Calculated properties

hexagonal Sc<sub>2</sub>MgN(11-20) surface (P6<sub>3</sub>/mmc, hexagonal) (d<sub>slab</sub> = 8.0 Å) was studied in HSEsol, where its density of states within about 0.2 eV of the Fermi energy equals 0.743 states/eV per atom.
Within LDA, a neutral Ba vacancy in Ba2Zn3In2 (C2/m) (28-atom cell) is found to have a density of states within about 0.4 eV of the Fermi energy of 0.647 states/eV per atom.
Within r2SCAN, rhombohedral Zn<sub>6</sub>AgAu<sub>8</sub>(10-11) surface (R-3, rhombohedral) (d<sub>slab</sub> = 11.9 Å) (remark: doubtful: the cells may differ in a second way, such as a distortion that only some of them made, so their differences needn't come from the stated change) is found to have a γ<sub>surf</sub> of 0.68 J m-2.
A substitutional indium impurity at the molybdenum site (site 3 of 3) in trigonal CrMo<sub>7</sub>N<sub>8</sub> (P3m1, trigonal) (sublattice concentration 1/14) was studied in r2SCAN, where its unit cell dimension a equals 5.785 Å, its unit-cell edge length c equals 5.580 Å, its average of the 6 shortest interatomic distances from the doping site equals 2.264 Å and its change in average atomic volume equals 2.861 %.
A (10-11) slab of RhRu (t<sub>film</sub> ≈ 9 Å, surface ∥ parent {20-21}_hex, Ni replacing the outermost Rh) was studied in r2SCAN, where its WF equals 4.70 eV.
hexagonal Ru<sub>3</sub>Ta(0001) surface (P6<sub>3</sub>/mmc, hexagonal) (d<sub>slab</sub> = 8.7 Å) was studied in HSE06, where its calculated energy gap equals 0.00 eV.
A substitutional zinc impurity at the gallium site (site 2 of 3) in tetragonal Ga<sub>3</sub>Rh<sub>4</sub>Hf (P4/mmm, tetragonal) (sublattice concentration 1/12) was studied in r2SCAN, where its unit cell dimension a equals 4.201 Å, its unit-cell edge length c equals 6.517 Å, its average of the 14 shortest interatomic distances from the doping site equals 2.870 Å and its change in average atomic volume equals -0.223 %.
hexagonal AgBa<sub>2</sub>LiP<sub>2</sub>(11-20) surface (P-6m2, hexagonal) (d<sub>slab</sub> = 8.9 Å) was studied in WC, where its IP equals 3.10 eV.